| formula | system | method | remark | Zr 3d5/2 BE (vs. E$_{vac}$ of the adsorbate-free surface, one-point calibration to experiment) [eV] |
|---|---|---|---|---|
| clean m-ZrO$_{2}$($\bar{1}$11) | surface Zr atom (bonded to 7 O; 1.4 Å below the adsorbate-free surface's top heavy atom) beside reacted ClF3 (split into ClF (on O and Zr) and 2 × F (on Zr)), coverage 0.75 per nm² | r2SCAN ΔSCF on r2SCAN+rVV10 geometries | its lab check passed, but had no case like this; its calibration, in a metal, may not carry over; other products may be lower; less sure for a transition metal in a compound | 186.77 |